Calculated properties

Task: estimate the r2SCAN result for the Sc3As2S(010) surface in Immm, orthorhombic (slab thickness = 5.3 Å).
Answer: mean distance to the nearest neighbour 2.657 Å, distance between the film's outermost nuclei 3.103 Å and shortest distance between two atoms 2.597 Å